DFT results

When hexagonal WP (tungsten phosphide) in P6₃/mmc, #194 (relaxed at 2.5 GPa from wurtzite) is calculated with GGA-PBEsol, the ρ_calc is 10.33 g/cm^3, the avg. NN distance rNN is 2.334 Å and the minimum distance from W to any other atom is 2.334 Å. When WP (MnP type, Pnma) at ambient pressure is measured, the density is 12.06 g/cm³ (direct density measurement).
When NbOs2 in Fd-3m is calculated with GGA-PBEsol, the ρ_calc is 16.70 g/cm^3, the avg. NN distance rNN is 2.700 Å, the lattice parameter along the a axis is 7.222 Å and the average distance from the Os site to its 6 nearest neighbors is 2.553 Å.